At the PBEsol level, W_Ni at the Σ3 (111)[1-10] STGB in CsCl-type NiAl (one solute atom per 0.57 nm²) (remark: not checked against measurements) shows a segregation energy from a substitutional site in bulk NiAl (negative if bound) (most stable site) of -0.38 eV.